Relaxed structures from a DFT study of a Si vacancy near the interface of pseudomorphic Si on Si0.75Ge0.25(001)

They can include metastable forms and reference structures, such as a clean host or a free molecule. Learned potentials proposed many of the starting structures, and made any amorphous part.

A periodic cell (Ge60Si419), relaxed in HSE06:
479
Lattice="12.287 12.287 0 -12.287 12.287 0 0 0 32.6992" pbc="T T T"
Si -0.609 1.866 0.68
Ge -1.848 5.527 0.706
Si 1.849 6.744 0.701
Si -6.772 8.001 0.69
Si 5.523 7.996 0.69
Ge -3.086 9.224 0.697
Ge 9.208 9.219 0.698
Ge 0.634 10.405 0.684
Si -7.977 11.671 0.696
Si 4.309 11.671 0.707
Si -4.296 12.903 0.652
Si 7.993 12.888 0.673
Si -0.617 14.167 0.675
Si -9.221 15.339 0.693
Si 3.058 15.353 0.699
Si -5.55 16.603 0.655
Si 6.735 16.618 0.675
Ge -1.848 17.814 0.696
Si 1.844 19.035 0.694
Ge 0.639 22.69 0.676
Si 2.429 4.889 2.038
Si -6.126 6.17 2.034
Si 2.424 17.186 2.042
Si -6.126 18.443 2.022
Ge 0.017 0.022 2.07
Si -1.214 3.664 2.085
Si -2.447 7.382 2.101
Si 1.243 8.557 2.093
Si -7.385 9.831 2.065
Si 4.903 9.825 2.067
Si -3.737 11.092 2.056
Si 8.55 11.078 2.068
Ge 0.012 12.319 2.066
Si -8.593 13.51 2.058
Si 3.691 13.516 2.059
Ge -4.91 14.753 2.055
Ge 7.377 14.753 2.058
Si -1.217 15.957 2.084
Si -2.445 19.663 2.099
Si 1.243 20.844 2.09
Si -3.038 3.057 3.449
Si 0.609 4.313 3.433
Ge 4.289 5.545 3.408
Si -4.303 6.776 3.41
Si -9.218 9.222 3.44
Si 3.069 9.22 3.442
Si 6.732 10.447 3.435
Si -5.554 10.455 3.428
Si -10.402 12.901 3.443
Si 1.882 12.906 3.441
Si -6.766 14.099 3.431
Si 5.52 14.1 3.433
Si -3.039 15.345 3.447
Si 0.606 16.605 3.435
Ge 4.287 17.837 3.412
Si -4.305 19.055 3.403
Si -0.599 7.968 3.452
Ge -1.887 11.68 3.469
Ge 10.402 11.675 3.473
Si -0.599 20.253 3.451
Ge 1.221 2.456 4.838
Ge -3.674 4.925 4.82
Si 0.005 6.133 4.824
Si 3.644 7.385 4.807
Si -4.923 8.601 4.752
Si 7.361 8.591 4.752
Si -1.212 9.801 4.794
Si -9.795 11.076 4.793
Si 2.491 11.078 4.791
Si -6.142 12.291 4.805
Si 6.143 12.289 4.806
Ge 1.221 14.747 4.838
Ge -7.372 15.944 4.844
Ge 4.916 15.947 4.845
Ge -3.676 17.21 4.82
Si 0.004 18.422 4.826
Si 3.645 19.677 4.809
Si -1.212 22.084 4.796
Si -2.478 13.546 4.862
Si 9.808 13.543 4.863
Si -0.648 1.843 6.234
Si 3.058 3.077 6.248
Si -1.806 5.515 6.215
Si 1.839 6.743 6.187
Ge -6.754 7.96 6.165
Ge 5.53 7.955 6.166
Ge -3.067 9.165 6.164
Ge 0.626 10.466 6.184
Si -7.985 11.726 6.162
Si 4.301 11.726 6.162
Si -4.328 12.937 6.184
Si 7.958 12.935 6.185
Si -0.648 14.131 6.234
Si 3.059 15.366 6.248
Si -5.517 16.578 6.226
Si 6.771 16.58 6.227
Si -1.808 17.802 6.215
Si 1.84 19.032 6.187
Ge -3.07 21.447 6.162
Ge 0.626 22.751 6.184
Si 1.22 8.577 7.538
Si 1.22 20.864 7.537
Si -0.003 0.029 7.599
Si -1.228 3.684 7.596
Si 2.452 4.922 7.58
Si -2.474 7.314 7.574
Ge -7.358 9.879 7.555
Ge 4.926 9.877 7.554
Ge -3.668 11.081 7.569
Ge 8.616 11.076 7.569
Si -0.001 12.318 7.6
Si -8.597 13.524 7.576
Si 3.69 13.525 7.576
Si -4.916 14.75 7.576
Si 7.371 14.75 7.577
Si -1.228 15.972 7.596
Si 2.453 17.211 7.58
Si -6.151 18.392 7.581
Si 6.14 18.397 7.581
Si -2.476 19.599 7.575
Si 4.302 5.492 8.939
Si -4.308 6.711 8.926
Si -10.438 12.923 8.938
Si 1.851 12.925 8.94
Si -6.759 14.16 8.93
Si 5.527 14.16 8.931
Si -3.078 15.346 8.947
Si 9.209 15.346 8.947
Si 0.62 16.594 8.95
Si 4.303 17.782 8.938
Si -4.311 18.993 8.925
Ge 3.034 21.517 8.949
Si 0.619 4.305 8.951
Ge -0.625 7.989 8.954
Ge 3.033 9.228 8.952
Si 6.771 10.449 8.954
Si -5.512 10.454 8.953
Si -1.815 11.686 8.976
Si 10.471 11.682 8.974
Ge -0.626 20.275 8.951
Si 1.265 2.475 10.301
Si -3.723 4.889 10.298
Si 0.026 6.131 10.329
Ge -4.901 8.586 10.324
Ge 7.381 8.577 10.324
Si -9.891 11.089 10.315
Si 2.397 11.091 10.317
Ge -6.112 12.317 10.323
Ge 6.173 12.315 10.322
Si -2.466 13.513 10.312
Si 9.821 13.51 10.311
Si 1.266 14.766 10.301
Si -7.374 15.964 10.327
Si 4.913 15.967 10.326
Si -3.725 17.174 10.299
Si 0.027 18.419 10.327
Ge 3.693 7.332 10.353
Si -1.233 9.857 10.357
Ge 3.694 19.623 10.351
Si -1.234 22.139 10.355
Ge -0.589 1.81 11.682
Si 3.073 3.08 11.695
Ge -1.873 5.561 11.675
Si 1.825 6.731 11.732
Si -6.736 7.947 11.734
Si 5.549 7.936 11.74
Si 9.222 9.245 11.717
Si -3.063 9.255 11.724
Si 0.612 10.441 11.707
Ge -8.029 11.686 11.698
Ge 4.259 11.686 11.702
Si -4.261 12.925 11.73
Si 8.026 12.921 11.727
Ge -0.589 14.104 11.681
Si 3.073 15.374 11.695
Si -5.538 16.58 11.695
Si 6.75 16.584 11.691
Ge -1.872 17.849 11.671
Si 1.826 19.023 11.729
Si 0.612 22.723 11.704
Si 1.251 8.604 13.05
Ge -1.229 3.691 13.107
Si 2.471 4.904 13.079
Si -2.503 7.411 13.073
Ge -7.363 9.803 13.116
Ge 4.927 9.799 13.116
Si -3.676 11.084 13.096
Si 8.611 11.072 13.084
Si 0.009 12.251 13.092
Si -8.645 13.537 13.079
Si 3.642 13.543 13.078
Si -4.897 14.765 13.065
Si 7.39 14.764 13.057
Ge -1.229 15.984 13.108
Si 2.469 17.2 13.079
Si -6.137 18.395 13.101
Si 6.15 18.406 13.089
Si -2.501 19.693 13.073
Si 1.25 20.891 13.054
Si 0.012 24.529 13.093
Si 0.658 4.289 14.445
Ge -0.625 8.023 14.431
Si 10.452 11.658 14.441
Si -10.442 12.857 14.443
Si 1.841 12.872 14.441
Si 0.654 16.59 14.448
Ge -0.625 20.307 14.436
Si 4.298 5.511 14.462
Si -4.313 6.769 14.453
Si 3.045 9.186 14.473
Si -5.495 10.458 14.481
Si 6.799 10.45 14.477
Si -1.833 11.681 14.453
Ge -6.763 14.129 14.454
Ge 5.525 14.138 14.45
Si -3.108 15.397 14.467
Si 9.177 15.387 14.463
Si 4.3 17.821 14.451
Si -4.306 19.049 14.457
Si 3.045 21.477 14.478
Ge 1.241 2.429 15.838
Si -3.697 4.935 15.819
Ge 0.025 6.127 15.834
Si 3.692 7.356 15.818
Si -4.914 8.606 15.826
Si 7.389 8.6 15.826
Si -1.24 9.869 15.836
Si -9.834 11.039 15.824
Si 2.448 11.045 15.807
Si 6.141 12.264 15.834
Ge -2.465 13.545 15.849
Ge 9.812 13.513 15.826
Ge 1.243 14.736 15.838
Si 4.913 16.01 15.838
Si -3.694 17.223 15.836
Si 3.687 19.651 15.827
Si -1.236 22.148 15.845
Si -6.15 12.264 15.851
Si -7.383 15.979 15.859
Ge 0.02 18.419 15.852
Si -0.618 1.831 17.23
Si -1.858 5.511 17.188
Si 1.883 6.757 17.211
Si -6.765 7.997 17.184
Si 5.533 7.99 17.166
Si -3.072 9.217 17.18
Si 0.611 10.462 17.18
Si -8.001 11.653 17.195
Si 4.282 11.668 17.164
Si -4.331 12.894 17.213
Si 7.954 12.883 17.207
Si -9.197 15.327 17.243
Si 3.1 15.383 17.215
Si -5.533 16.595 17.187
Si 6.757 16.607 17.181
Si -1.862 17.812 17.219
Si 1.879 19.059 17.227
Si -3.062 21.498 17.198
Si 0.615 22.734 17.195
Si -0.607 14.175 17.259
Si -1.235 3.681 18.549
Si -6.14 6.158 18.54
Si 6.141 6.15 18.533
Si -2.443 7.369 18.521
Si 1.234 8.611 18.529
Si 4.898 9.831 18.515
Si -3.691 11.053 18.544
Si 3.692 13.517 18.531
Si -4.923 14.751 18.548
Si 7.364 14.751 18.528
Si 2.465 4.902 18.557
Si -7.392 9.825 18.563
Si 8.59 11.045 18.551
Si 0.002 12.298 18.551
Si -8.625 13.455 18.603
Si -1.205 16.031 18.623
Si 2.471 17.219 18.579
Si -2.441 19.662 18.569
Si 1.234 20.898 18.566
Si -0.004 24.555 18.571
Si 0.615 4.284 19.895
Si 4.306 5.528 19.897
Si -4.279 6.756 19.87
Si -0.605 7.981 19.878
Si 3.067 9.227 19.884
Si -5.53 10.436 19.892
Si 6.729 10.446 19.874
Si -1.844 11.673 19.891
Si 10.432 11.67 19.907
Si 1.846 12.926 19.89
Si -6.762 14.116 19.905
Si 5.531 14.13 19.883
Si -3.076 15.369 19.907
Si 9.205 15.355 19.885
Si 4.317 17.819 19.913
Si -4.307 19.053 19.888
Si -0.597 20.288 19.941
Si 3.06 21.493 19.947
Si -10.481 12.802 19.997
Si 0.655 16.696 20.003
Si -3.682 4.913 21.23
Si 0.001 6.135 21.234
Si 3.667 7.374 21.233
Si -4.861 8.598 21.217
Si 7.311 8.603 21.217
Si -1.211 9.829 21.23
Si 2.46 11.076 21.235
Si -6.166 12.265 21.248
Si 6.136 12.29 21.232
Si -2.466 13.515 21.244
Si 9.812 13.516 21.236
Si -7.366 15.97 21.245
Si 4.93 15.97 21.238
Si -3.666 17.225 21.247
Si 1.223 2.433 21.251
Si 1.234 14.773 21.251
Si 3.737 19.666 21.279
Si -1.282 22.111 21.276
Si -9.946 10.906 21.433
Si 0.122 18.593 21.435
Si -0.632 1.828 22.583
Si -1.839 5.519 22.582
Si 1.835 6.754 22.587
Si -6.674 7.976 22.561
Si 5.497 7.988 22.586
Si -3.042 9.214 22.583
Si 9.129 9.225 22.559
Si 0.622 10.453 22.583
Si -8.014 11.626 22.607
Si 4.296 11.687 22.586
Si -4.313 12.89 22.59
Si 7.973 12.903 22.585
Si -0.618 14.146 22.587
Si -9.214 15.346 22.589
Si 3.087 15.378 22.585
Si -5.516 16.595 22.59
Si 6.772 16.581 22.585
Si -1.815 17.867 22.603
Si 2.052 19.281 22.887
Si 0.406 22.503 22.881
Si -1.231 3.675 23.937
Si 2.457 4.907 23.932
Si -6.117 6.132 23.936
Si 6.14 6.151 23.93
Si -2.444 7.365 23.933
Si 1.227 8.604 23.932
Si -7.348 9.775 23.912
Si 4.9 9.838 23.933
Si -3.684 11.048 23.931
Si 8.574 11.067 23.938
Si -0.003 12.298 23.931
Si -8.613 13.492 23.932
Si 3.686 13.531 23.938
Si -4.914 14.742 23.933
Si 7.373 14.742 23.937
Si -1.219 16.001 23.931
Si -2.484 19.714 23.912
Si 12.227 12.27 23.955
Si 2.514 17.224 23.956
Si -0.56 20.575 24.983
Si 3.012 21.201 24.976
Si -3.08 3.086 25.288
Si 0.618 4.279 25.281
Si 4.299 5.529 25.279
Si -4.283 6.754 25.285
Si -0.607 7.98 25.285
Si 3.062 9.226 25.284
Si -5.525 10.422 25.281
Si 6.739 10.444 25.286
Si -1.843 11.673 25.282
Si 10.384 11.731 25.312
Si -10.465 12.849 25.259
Si 1.836 12.928 25.28
Si -6.765 14.12 25.273
Si 5.536 14.114 25.287
Si -3.065 15.367 25.274
Si 0.632 16.645 25.26
Si 4.359 17.759 25.309
Si -4.306 19.063 25.28
Si -9.882 10.869 26.429
Si 0.048 18.622 26.435
Si 1.231 2.423 26.622
Si -3.685 4.918 26.641
Si 0.004 6.13 26.632
Si 3.679 7.375 26.625
Si -4.897 8.595 26.63
Si 7.356 8.604 26.63
Si -1.224 9.829 26.63
Si 2.45 11.077 26.628
Si -6.157 12.266 26.611
Si 6.136 12.279 26.641
Si -2.461 13.521 26.626
Si 1.225 14.785 26.622
Si -7.37 15.968 26.62
Si -3.679 17.218 26.612
Si 3.713 19.621 26.585
Si -1.258 22.156 26.591
Si 9.798 13.555 26.662
Si 4.945 15.934 26.655
Si -8.043 11.579 27.865
Si -1.794 17.907 27.866
Si 1.846 19.069 27.917
Si 0.614 22.711 27.917
Si -0.613 1.845 27.984
Si -1.839 5.522 27.985
Si 1.844 6.754 27.978
Si -6.75 7.98 27.952
Si 5.518 7.984 27.976
Si -3.063 9.216 27.983
Si 9.205 9.22 27.96
Si 0.616 10.452 27.979
Si 4.29 11.678 27.987
Si -4.313 12.895 27.966
Si 7.966 12.909 27.999
Si -0.613 14.152 27.969
Si -9.215 15.343 27.965
Si 3.073 15.363 27.98
Si -5.525 16.59 27.967
Si 6.769 16.576 27.999
Si -1.224 3.684 29.343
Si 2.461 4.905 29.32
Si 6.134 6.139 29.32
Si -2.459 7.367 29.328
Si 1.232 8.604 29.326
Si -7.379 9.813 29.292
Si 4.912 9.828 29.324
Si -3.688 11.063 29.325
Si 8.603 11.062 29.325
Si -12.268 12.271 29.294
Si 0.003 12.303 29.321
Si -8.62 13.456 29.261
Si 3.68 13.523 29.338
Si -4.922 14.741 29.314
Si -1.212 16.037 29.267
Si 2.445 17.224 29.294
Si 6.13 18.426 29.319
Si -2.455 19.668 29.297
Si 1.232 20.891 29.295
Si 7.365 14.741 29.358
Si -6.778 14.099 30.642
Si -3.065 15.386 30.633
Si -0.61 20.271 30.646
Si 0.626 4.303 30.683
Si 4.295 5.522 30.68
Si -4.315 6.758 30.667
Si -0.614 7.984 30.669
Si 3.08 9.208 30.68
Si -5.543 10.443 30.657
Si 6.754 10.446 30.673
Si -1.84 11.689 30.667
Si 10.461 11.672 30.657
Si -10.44 12.89 30.66
Si 1.841 12.904 30.686
Si 5.516 14.135 30.701
Si 9.216 15.35 30.692
Si 0.62 16.604 30.658
Si 4.281 17.827 30.67
Si -4.304 19.048 30.652
Si 3.076 21.495 30.658
Si 1.236 2.45 32.022
Si -3.716 4.912 32.017
Si 0.022 6.155 32.026
Si 3.684 7.366 32.043
Si -4.952 8.596 32.01
Si 7.346 8.592 32.011
Si -1.233 9.832 31.995
Si -9.788 11.058 32.006
Si 2.495 11.062 32.02
Si -6.147 12.281 32.02
Si 6.143 12.283 32.038
Si -2.448 13.542 32.01
Si 9.845 13.506 32.033
Si 1.226 14.758 32.022
Si -7.393 15.949 32.014
Si 4.889 15.985 32.038
Si -3.713 17.202 31.999
Si 0.019 18.446 32.012
Si 3.677 19.663 32.037
Si -1.226 22.109 31.989

A periodic cell (Ge60Si419, charge -1, net moment 1 μB), relaxed in HSE06:
479
Lattice="12.287 12.287 0 -12.287 12.287 0 0 0 32.6992" pbc="T T T"
Si -0.613 1.859 0.677
Ge -1.854 5.52 0.702
Si 1.842 6.737 0.699
Si -6.776 7.993 0.69
Si 5.516 7.989 0.693
Ge -3.094 9.214 0.696
Ge 9.204 9.212 0.698
Ge 0.629 10.397 0.683
Si -7.985 11.662 0.696
Si 4.305 11.665 0.708
Si -4.309 12.884 0.663
Si 7.991 12.881 0.672
Si -0.622 14.155 0.679
Si -9.227 15.331 0.691
Si 3.059 15.343 0.7
Si -5.559 16.593 0.657
Si 6.735 16.61 0.676
Ge -1.854 17.805 0.697
Si 1.84 19.026 0.693
Ge 0.634 22.681 0.674
Si 2.425 4.882 2.036
Si -6.128 6.163 2.033
Si 2.423 17.179 2.041
Si -6.131 18.436 2.023
Ge 0.014 0.016 2.068
Si -1.217 3.658 2.082
Si -2.451 7.374 2.099
Si 1.239 8.55 2.092
Si -7.39 9.823 2.066
Si 4.899 9.82 2.069
Si -3.745 11.078 2.063
Si 8.548 11.072 2.068
Ge 0.009 12.31 2.069
Si -8.597 13.503 2.057
Si 3.69 13.51 2.062
Ge -4.915 14.744 2.057
Ge 7.378 14.746 2.058
Si -1.22 15.95 2.085
Si -2.449 19.656 2.099
Si 1.239 20.837 2.089
Si -3.039 3.053 3.449
Si 0.605 4.309 3.432
Ge 4.283 5.54 3.409
Si -4.307 6.771 3.41
Si 3.065 9.216 3.442
Si -5.561 10.446 3.433
Si 6.729 10.443 3.435
Si -10.406 12.897 3.442
Si 1.879 12.9 3.443
Si -6.771 14.093 3.433
Si 5.519 14.095 3.434
Si -3.043 15.339 3.447
Si 0.604 16.599 3.434
Ge 4.284 17.832 3.412
Si -4.309 19.05 3.402
Si -0.602 20.249 3.45
Si 3.065 21.503 3.44
Si -0.603 7.963 3.451
Ge -1.892 11.673 3.47
Ge 10.4 11.671 3.472
Ge 1.219 2.453 4.838
Ge -3.675 4.921 4.82
Si 0.003 6.13 4.823
Si 3.642 7.382 4.807
Si -4.926 8.594 4.755
Si 7.359 8.587 4.751
Si -1.214 9.797 4.795
Si -9.797 11.073 4.793
Si 2.489 11.074 4.792
Si -6.145 12.287 4.807
Si 6.143 12.286 4.806
Ge 1.219 14.743 4.839
Ge -7.375 15.941 4.844
Ge 4.915 15.944 4.844
Ge -3.677 17.206 4.819
Si 0.003 18.418 4.825
Si 3.643 19.673 4.809
Si -1.213 22.081 4.795
Si -2.481 13.541 4.862
Si 9.808 13.54 4.863
Si -0.649 1.842 6.235
Si 3.056 3.076 6.249
Si -1.808 5.514 6.215
Si 1.837 6.742 6.187
Ge -6.757 7.957 6.167
Ge 5.528 7.954 6.165
Ge -3.069 9.163 6.165
Ge 0.624 10.464 6.185
Si -7.987 11.724 6.164
Si 4.3 11.725 6.162
Si -4.33 12.935 6.185
Si 7.958 12.934 6.185
Si -0.649 14.13 6.234
Si 3.058 15.364 6.248
Si -5.519 16.576 6.225
Si 6.77 16.578 6.227
Si -1.809 17.8 6.213
Si 1.838 19.03 6.187
Ge -3.071 21.446 6.161
Ge 0.624 22.75 6.184
Si 1.22 8.577 7.538
Si 1.22 20.864 7.537
Si -0.002 0.029 7.6
Si -1.228 3.684 7.596
Si 2.452 4.922 7.58
Si -2.474 7.314 7.575
Ge -7.359 9.879 7.557
Ge 4.927 9.877 7.554
Ge -3.668 11.08 7.57
Ge 8.617 11.077 7.567
Si -0.001 12.318 7.6
Si -8.597 13.524 7.577
Si 3.69 13.525 7.576
Si -4.916 14.75 7.577
Si 7.371 14.75 7.577
Si -1.228 15.972 7.595
Si 2.453 17.21 7.579
Si -6.15 18.392 7.581
Si 6.139 18.396 7.582
Si -2.475 19.599 7.574
Si 4.302 5.494 8.939
Si -4.308 6.713 8.927
Si -10.438 12.926 8.94
Si 1.851 12.927 8.94
Si -6.759 14.162 8.931
Si 5.527 14.162 8.93
Si -3.077 15.348 8.947
Si 9.209 15.348 8.947
Si 0.62 16.596 8.95
Si 4.302 17.784 8.938
Si -4.31 18.996 8.924
Si 0.62 4.307 8.951
Ge -0.625 7.992 8.954
Ge 3.034 9.231 8.951
Si -5.512 10.456 8.954
Si 6.773 10.453 8.952
Si -1.814 11.688 8.976
Si 10.471 11.685 8.974
Ge -0.625 20.277 8.952
Ge 3.033 21.518 8.95
Si 1.266 2.479 10.302
Si -3.722 4.892 10.298
Si 0.028 6.135 10.328
Ge -4.899 8.589 10.325
Ge 7.386 8.583 10.321
Si -9.889 11.093 10.317
Si 2.4 11.094 10.318
Ge -6.11 12.32 10.324
Ge 6.175 12.319 10.322
Si -2.463 13.516 10.312
Si 9.822 13.513 10.311
Si 1.267 14.769 10.301
Si -7.372 15.968 10.327
Si 4.913 15.97 10.326
Si -3.721 17.178 10.298
Si 0.029 18.422 10.327
Ge 3.696 7.337 10.352
Si -1.23 9.86 10.357
Ge 3.695 19.626 10.352
Si -1.231 22.143 10.355
Ge -0.588 1.816 11.683
Si 3.075 3.087 11.694
Ge -1.871 5.567 11.673
Si 1.828 6.738 11.73
Si 5.554 7.947 11.736
Si -6.735 7.951 11.734
Si -3.06 9.26 11.724
Si 9.225 9.251 11.717
Si 0.615 10.447 11.708
Ge -8.026 11.691 11.699
Ge 4.261 11.693 11.703
Si -4.257 12.931 11.729
Si 8.027 12.927 11.728
Ge -0.587 14.109 11.683
Si 3.073 15.379 11.696
Si -5.534 16.587 11.693
Si 6.75 16.589 11.69
Ge -1.87 17.854 11.672
Si 1.827 19.028 11.73
Si 0.614 22.729 11.706
Ge -1.229 3.699 13.107
Si 2.476 4.913 13.076
Si -2.499 7.416 13.072
Si 1.255 8.61 13.05
Ge -7.359 9.809 13.116
Ge 4.932 9.806 13.116
Si -3.67 11.091 13.095
Si 8.614 11.079 13.085
Si 0.015 12.257 13.095
Si -8.641 13.545 13.078
Si 3.643 13.551 13.079
Si -4.89 14.773 13.063
Si 7.39 14.771 13.057
Ge -1.224 15.991 13.11
Si 2.472 17.206 13.08
Si -6.128 18.408 13.094
Si 6.153 18.412 13.089
Si -2.496 19.701 13.073
Si 1.254 20.897 13.055
Si 0.014 24.536 13.094
Si 0.661 4.3 14.441
Ge -0.621 8.032 14.431
Si 10.454 11.667 14.443
Si -10.439 12.868 14.442
Si 1.845 12.88 14.446
Ge -6.757 14.141 14.45
Ge -0.621 20.315 14.438
Si -3.111 3.109 14.462
Si 4.307 5.531 14.45
Si -4.309 6.775 14.451
Si 3.05 9.197 14.474
Si -5.488 10.465 14.478
Si 6.803 10.459 14.479
Si -1.828 11.691 14.455
Ge 5.524 14.148 14.453
Si -3.103 15.406 14.47
Si 0.658 16.599 14.451
Si 4.302 17.828 14.452
Si -4.3 19.059 14.457
Si 3.049 21.485 14.478
Ge 1.246 2.443 15.832
Si -3.698 4.945 15.822
Ge 0.029 6.136 15.834
Si 3.699 7.369 15.817
Si -4.906 8.613 15.821
Si 7.397 8.61 15.829
Si -1.234 9.878 15.837
Si -9.829 11.049 15.822
Si 2.456 11.054 15.812
Si -6.14 12.275 15.844
Si 6.142 12.274 15.835
Ge 9.811 13.526 15.824
Ge 1.248 14.746 15.843
Si -7.367 16.006 15.841
Si 4.913 16.02 15.843
Si -3.683 17.236 15.838
Si 3.692 19.66 15.827
Si -1.231 22.158 15.847
Ge -2.458 13.556 15.852
Ge 0.027 18.429 15.856
Si -0.617 1.845 17.221
Si -1.856 5.52 17.187
Si 1.889 6.772 17.209
Si -6.755 8.007 17.178
Si 5.541 8 17.169
Si -3.067 9.226 17.178
Si 0.616 10.474 17.182
Si -7.991 11.669 17.184
Si 4.291 11.674 17.173
Si -4.325 12.905 17.212
Si 7.952 12.895 17.208
Si -9.179 15.365 17.213
Si 3.102 15.395 17.225
Si -5.523 16.611 17.185
Si 6.754 16.619 17.187
Si -1.854 17.827 17.226
Si 1.885 19.071 17.231
Si -3.056 21.509 17.203
Si 0.621 22.746 17.195
Si -0.601 14.19 17.267
Si -1.233 3.692 18.548
Si -6.148 6.172 18.548
Si 6.153 6.163 18.538
Si -2.442 7.378 18.52
Si 1.239 8.623 18.531
Si -7.382 9.835 18.55
Si 4.912 9.838 18.527
Si -3.685 11.062 18.542
Si 3.697 13.526 18.536
Si -4.911 14.766 18.546
Si 7.363 14.763 18.531
Si 0.001 0.002 18.56
Si 2.473 4.92 18.552
Si 8.597 11.062 18.551
Si 0.008 12.31 18.554
Si -8.599 13.504 18.557
Si -1.194 16.05 18.635
Si 2.471 17.232 18.59
Si -2.426 19.677 18.579
Si 1.243 20.911 18.569
Si 0.62 4.303 19.889
Si 4.314 5.539 19.896
Si -4.279 6.764 19.87
Si -0.603 7.992 19.877
Si -9.213 9.236 19.934
Si 3.074 9.235 19.888
Si -5.525 10.446 19.887
Si 6.748 10.448 19.887
Si -1.84 11.683 19.891
Si 10.441 11.673 19.904
Si -10.444 12.872 19.925
Si 1.85 12.938 19.897
Si -6.751 14.133 19.894
Si 5.531 14.142 19.892
Si -3.067 15.381 19.91
Si 9.207 15.363 19.885
Si 4.306 17.847 19.931
Si -4.294 19.063 19.896
Si 0.657 16.725 20.027
Si -0.586 20.313 19.954
Si 1.227 2.454 21.236
Si -3.683 4.921 21.23
Si 0.004 6.148 21.232
Si 3.683 7.384 21.237
Si -4.863 8.606 21.215
Si 7.36 8.613 21.243
Si -1.211 9.838 21.231
Si 2.465 11.083 21.238
Si -6.152 12.282 21.24
Si 6.144 12.296 21.237
Si -2.458 13.525 21.245
Si 9.821 13.523 21.231
Si -7.36 15.979 21.243
Si 4.922 15.985 21.246
Si -9.909 11.017 21.327
Si 1.237 14.786 21.258
Si -3.656 17.232 21.256
Si 3.711 19.695 21.301
Si -1.215 22.153 21.289
Si 0.127 18.628 21.47
Si -0.626 1.847 22.578
Si -1.84 5.533 22.58
Si 1.843 6.759 22.585
Si -6.679 7.984 22.557
Si 5.521 7.993 22.589
Si -3.046 9.222 22.582
Si 9.202 9.218 22.585
Si 0.624 10.455 22.584
Si -8.003 11.645 22.577
Si 4.301 11.692 22.591
Si -4.305 12.899 22.586
Si 7.987 12.899 22.587
Si -0.613 14.149 22.593
Si -9.212 15.352 22.583
Si 3.078 15.398 22.601
Si -5.513 16.599 22.592
Si 6.772 16.585 22.588
Si -1.814 17.873 22.621
Si 0.579 22.586 22.766
Si 2.033 19.356 22.96
Si -1.236 3.686 23.927
Si 2.451 4.906 23.93
Si -6.128 6.135 23.935
Si 6.132 6.146 23.939
Si -2.45 7.372 23.931
Si 1.229 8.604 23.932
Si -7.383 9.777 23.896
Si 4.909 9.839 23.936
Si -3.697 11.05 23.93
Si 8.594 11.058 23.938
Si -0.006 12.295 23.934
Si 12.254 12.269 23.895
Si -8.611 13.493 23.923
Si 3.682 13.537 23.941
Si -4.914 14.744 23.935
Si 7.375 14.738 23.935
Si -1.218 15.998 23.941
Si 2.492 17.248 23.97
Si -2.467 19.692 23.97
Si 2.94 21.169 24.903
Si -0.527 20.388 25.102
Si -10.471 12.844 25.24
Si 0.612 4.275 25.276
Si 4.29 5.521 25.279
Si -4.288 6.748 25.282
Si -0.61 7.977 25.283
Si 3.068 9.219 25.283
Si -5.551 10.417 25.266
Si 6.753 10.436 25.285
Si -1.851 11.668 25.281
Si 10.435 11.679 25.285
Si 1.836 12.914 25.285
Si -6.768 14.117 25.269
Si 5.538 14.109 25.287
Si -3.068 15.361 25.28
Si 9.214 15.354 25.284
Si 0.625 16.624 25.289
Si 4.349 17.756 25.313
Si -4.315 19.046 25.285
Si -9.908 10.844 26.395
Si -0.017 18.524 26.542
Si 1.228 2.412 26.611
Si -3.686 4.903 26.635
Si 0.001 6.124 26.629
Si 3.678 7.367 26.626
Si -4.916 8.589 26.622
Si 7.358 8.592 26.635
Si -1.231 9.823 26.629
Si 2.451 11.065 26.63
Si -6.17 12.257 26.607
Si 6.141 12.27 26.637
Si -2.468 13.511 26.63
Si 9.819 13.512 26.635
Si 1.221 14.762 26.63
Si -7.379 15.959 26.621
Si -3.692 17.202 26.628
Si 3.674 19.623 26.562
Si -1.252 22.082 26.579
Si 4.941 15.928 26.655
Si -8.067 11.56 27.843
Si -6.78 7.97 27.936
Si -1.828 17.836 27.937
Si 1.831 19.039 27.93
Si 0.601 22.688 27.905
Si -0.615 1.83 27.975
Si -1.843 5.513 27.981
Si 1.84 6.746 27.977
Si 5.517 7.976 27.977
Si -3.077 9.208 27.976
Si 9.208 9.211 27.964
Si 0.612 10.441 27.979
Si 4.293 11.668 27.986
Si -4.325 12.883 27.965
Si 7.979 12.894 27.986
Si -0.62 14.133 27.979
Si -9.224 15.332 27.961
Si 3.071 15.351 27.984
Si -5.538 16.575 27.973
Si 6.767 16.567 27.996
Si -8.632 13.438 29.25
Si -1.227 3.671 29.335
Si 2.456 4.895 29.318
Si 6.128 6.129 29.323
Si -2.468 7.359 29.322
Si 1.227 8.594 29.326
Si -7.391 9.805 29.282
Si 4.909 9.818 29.326
Si 8.596 11.047 29.326
Si -3.696 11.052 29.323
Si -0.002 12.286 29.326
Si 3.68 13.512 29.339
Si -4.934 14.724 29.319
Si 7.37 14.727 29.347
Si -1.237 15.987 29.313
Si 2.445 17.208 29.306
Si 6.118 18.421 29.309
Si -2.468 19.651 29.308
Si 1.227 20.876 29.293
Si 0.014 24.539 29.284
Si -6.793 14.083 30.639
Si -0.616 20.259 30.647
Si 0.62 4.292 30.678
Si 4.288 5.513 30.68
Si -4.326 6.75 30.66
Si -0.622 7.973 30.665
Si 3.075 9.2 30.68
Si -5.555 10.433 30.651
Si 6.749 10.439 30.676
Si -1.848 11.675 30.669
Si 10.456 11.662 30.652
Si -10.45 12.876 30.654
Si 1.838 12.894 30.686
Si 5.52 14.124 30.697
Si 9.214 15.341 30.686
Si -3.085 15.35 30.662
Si 0.614 16.586 30.667
Si 4.281 17.812 30.675
Si -4.314 19.038 30.662
Si 3.069 21.483 30.654
Si 1.232 2.439 32.017
Si -3.721 4.904 32.01
Si 0.017 6.145 32.021
Si 3.679 7.357 32.043
Si -4.96 8.587 32.006
Si 7.338 8.584 32.015
Si -1.239 9.82 31.996
Si -9.794 11.047 32.003
Si 2.492 11.053 32.022
Si -6.155 12.268 32.02
Si 6.139 12.275 32.04
Si -2.46 13.515 32.029
Si 9.842 13.497 32.029
Si 1.224 14.745 32.029
Si -7.4 15.938 32.012
Si 4.892 15.973 32.038
Si -3.722 17.188 32.006
Si 0.014 18.435 32.013
Si 3.674 19.654 32.035
Si -1.231 22.099 31.987
